Calculated properties

Task: estimate the r2SCAN+rVV10 with HSE06 band edges result for Eu on Ge's site in Ge4Se3S (space group P-1) (site 2i at 0.24 0.87 0.38).
Answer: unpaired electrons (charge 0) 7

Q: What does DFT-HSE06 give for monoclinic ZrNbO4(001) (space group C2/m) (terminated by O over NbO2, from the bulk band edges)?
A: The electron affinity is 2.40 eV.